Computed values

- TaTiC (P3m1): r2SCAN colour CIELAB (L*) 75, colour CIELAB (a*) 0.00, colour CIELAB (b*) 3, colour CIELAB (C*) 3